Calculated properties

Calculations on KCrSi3O8 (P-1) with PBE+U yield a lattice constant a of 7.449 Å, a lattice constant b of 7.628 Å and a lattice constant c of 7.789 Å.
Calculations on Hf9Re3FeSb (P63/mmc) with GGA-PBE yield an energy of formation of -0.27 eV per atom.
With rev-vdW-DF2, we obtain for TaReS4 (P-6m2) a density of 7.426 g/cm³, a mean distance to the nearest neighbour of 2.435 Å, a lattice constant a of 3.285 Å, a lattice constant c of 11.85 Å and a mean distance from the Ta site to its 6 nearest neighbours of 2.467 Å.
With HSE, we obtain for a sheet of zirconium nitride bromide (ZrNBr) (both in-plane lattice constants changed by -2%) a theoretical smallest direct gap of 3.331 eV.
With rev-vdW-DF2, we obtain for Nb2WMoS8 (P-6m2) (-0.5% uniaxial strain along [11-20]) a lattice constant a of 3.244 Å, a lattice constant c of 24.43 Å, a density of 5.404 g/cm³, a mean distance to the nearest neighbour of 2.441 Å, a shortest distance from Mo to its first shell of neighbours of 2.423 Å and a longest distance from Mo to its first shell of neighbours of 2.427 Å.
As measured, unstrained BaTiO3 (tetragonal, P4mm) has a smallest direct gap of 3.05 eV (single crystal, 298 K, from k^2 extrapolation, optical absorption edge). With r²SCAN, we obtain for barium titanate (BaTiO3) (Amm2) (biaxially strained by -3% in the (001) plane) a theoretical smallest direct gap of 3.144 eV.
With vdW-DF, we obtain for In5AlP6 (P-4m2) (at 3 GPa) (remark: doubtful: the result may owe much to the strain of another method's geometry) a mean electron mass of 0.12 electron masses.
Calculations on MnFePdNi5 (P4/mmm) (biaxially strained by -2.25% in the (001) plane) with GGA-PBEsol yield a strain normal to the (001) plane of 2.556 %.
Calculations on Fe2PtPd (P4/mmm) (ferromagnetic (100) sheets with alternating magnetization) with PW91 yield a density of states within about 0.4 eV of the Fermi level of 1.419 states/eV per atom and a largest spin moment on one atom of 2.730 μB.
With r²SCAN, we obtain for CoNi2Si6 (Immm) a density of states within about 0.2 eV of the Fermi level of 0.122 states/eV per atom.
Experiment gives HfS2 (P-3m1) a band gap of 1.96 eV (n-type). With GW (G₀W₀@PBE), we obtain for CdI2-type hafnium disulfide a theoretical band gap of 1.71 eV.
Calculations on TiRuWN3 (Pm) with DFT-LDA yield a theoretical band gap of 0.00 eV.
With r²SCAN, we obtain for SnGe2Si2 (Cm) (+1.5% biaxial strain in the (001) plane) an energy relative to the unstrained cell of 4.708 meV/atom and a mean in-plane stress, positive in tension of 2.155 GPa.
Calculations on In4GaAs5 (R3m) with PET-MAD-S 1.6 (machine-learned potential) yield a shear modulus (Hill average) of 26.56 GPa, a Young's modulus (Hill average) of 68.89 GPa, an elastic constant C11 of 96.13 GPa, an elastic constant C12 of 39.01 GPa, an elastic constant C13 of 32.10 GPa and an elastic constant C33 of 109.9 GPa.
With GGA-PBEsol, we obtain for HfMo2N3 (P-6m2) (ε_biax = +2.4% in the (0001) plane, all other strains zero) a density of states within about 0.4 eV of the Fermi level of 0.431 states/eV per atom, an energy relative to the unstrained cell of 24.74 meV/atom and a mean in-plane stress, positive in tension of 15.25 GPa.
Calculations on PtPd2NiSi4 (Pm) (biaxially strained by +1% in the (001) plane) with GGA-PBEsol yield a density of states within about 0.2 eV of the Fermi level of 0.258 states/eV per atom.